Calculated properties

[PBE0-D3(BJ)//ωB97X-D3(BJ)] F atom elimination from SnF₃I upon gas-phase electron capture to leave the SnF₂I⁻ anion (remark: not checked against measurements): reaction threshold energy from thermochemistry at 0 K = 0.44 eV
[PBE0-D3(BJ)//ωB97X-D3(BJ)] gas-phase dissociative ionization e⁻ + Hdmae → NMe2 + CH2CH2OH⁺ (rearranged) + 2 e⁻, parent molecule: 2-dimethylaminoethanol: reaction threshold energy from thermochemistry at 0 K = 9.65 eV
[PBE0-D3(BJ)//ωB97X-D3(BJ)] the gas-phase ion-pair formation e⁻ + HOCl → OH⁺ + Cl⁻ + e⁻ (remark: not checked against measurements): reaction threshold energy from thermochemistry at 0 K = 11.75 eV
[B2GP-PLYP-D3(BJ)//ωB97X-D3(BJ)] gas-phase dissociative electron attachment e⁻ + SnMe3(OAc) → SnMe2(OAc)⁻ (rearranged) + CH3 (remark: not checked against measurements): reaction threshold energy from thermochemistry at 0 K = 0.71 eV
[CCSD(T)//ωB97X-D3(BJ)] gas-phase dissociative electron attachment e⁻ + TiMeCl3 → TiMeCl2 + Cl⁻ (remark: not checked against measurements; some of this molecule's thresholds have a large triples correction): reaction threshold energy from thermochemistry at 0 K = 0.81 eV
[r2SCAN-D4//ωB97X-D3(BJ)] gas-phase dissociative electron attachment e⁻ + MoO2Me → Mo(O)Me + O⁻ (remark: not checked against measurements): reaction threshold energy from thermochemistry at 0 K = 5.27 eV
[B2GP-PLYP-D3(BJ)//ωB97X-D3(BJ)] the gas-phase dissociative electron attachment e⁻ + CH2OH → CH2⁻ + OH, parent molecule: hydroxymethyl radical (remark: not checked against measurements): reaction threshold energy from thermochemistry at 0 K = 3.92 eV
[B2GP-PLYP-D3(BJ)//ωB97X-D3(BJ)] the gas-phase ion-pair formation e⁻ + iPrCp → C8H10⁺ (SMILES CC(C)C1=CC=C[C]1) (rearranged) + H⁻ + e⁻, parent molecule: isopropylcyclopentadienyl radical (remark: not checked against measurements): reaction threshold energy from thermochemistry at 0 K = 11.44 eV
[B2GP-PLYP-D3(BJ)//ωB97X-D3(BJ)] the gas-phase ion-pair formation e⁻ + PH2(OiPr) → PH(OiPr)⁺ + H⁻ + e⁻ (remark: not checked against measurements): reaction threshold energy from thermochemistry at 0 K = 10.17 eV
[B2GP-PLYP-D3(BJ)//ωB97X-D3(BJ)] dissociative ionization of gaseous Ag(PH₃) to Ag + PH₃⁺ + 2 e⁻ by electron impact (remark: not checked against measurements): reaction threshold energy from thermochemistry at 0 K = 9.90 eV
[r2SCAN-D4//ωB97X-D3(BJ)] SiCl₂I⁺ formation from gas-phase SiFCl₂I (e⁻ + SiFCl₂I → SiCl₂I⁺ + F + 2e⁻) (remark: not checked against measurements): reaction threshold energy from thermochemistry at 0 K = 13.98 eV
[B2GP-PLYP-D3(BJ)//ωB97X-D3(BJ)] gas-phase dissociative electron attachment e⁻ + TaCl(OMe) → Ta(OMe) + Cl⁻ (remark: not checked against measurements; a ground state's spin is unsure; spin-contaminated): reaction threshold energy from thermochemistry at 0 K = 1.97 eV
[B2GP-PLYP-D3(BJ)//ωB97X-D3(BJ)] gas-phase dissociative electron attachment e⁻ + GaH2(SMe) → GaH2⁻ + SMe (remark: not checked against measurements): reaction threshold energy from thermochemistry at 0 K = 2.48 eV
[B2GP-PLYP-D3(BJ)//ωB97X-D3(BJ)] the gas-phase dissociative electron attachment e⁻ + VCl3(NMe2) → VCl3 + NMe2⁻ (remark: not checked against measurements; spin-contaminated): reaction threshold energy from thermochemistry at 0 K = 1.82 eV
[B2GP-PLYP-D3(BJ)//ωB97X-D3(BJ)] gas-phase dissociative electron attachment e⁻ + CuCp(OH2) → Cu(OH2)⁻ (as loosely held pieces) + Cp (remark: not checked against measurements): reaction threshold energy from thermochemistry at 0 K = 1.75 eV
[ωB97M-V//ωB97X-D3(BJ)] gas-phase dissociative ionization e⁻ + CuF(dmap) → Cu(dmap) + F⁺ + 2 e⁻, dmap: 1-dimethylamino-2-propoxo (remark: not checked against measurements; the double hybrid and the other functionals disagree): reaction threshold energy from thermochemistry at 0 K = 21.92 eV